formula	space group	method	result	experimental value
CrSc₃N	No. 2	PBEsol	formation energy -0.61 eV per atom	-
Nb₂Sn₂O₅	No. 71	r²SCAN+rVV10	volume 19.2 Å³ per atom	-
PdV₃Sb₄	No. 63	r2SCAN	shear modulus 43 GPa; Young's modulus 111 GPa	-
FeS (iron(II) sulfide)	No. 136	HSE06	calculated band gap 1.25 eV	FeS (phase not stated): band gap 0.1 eV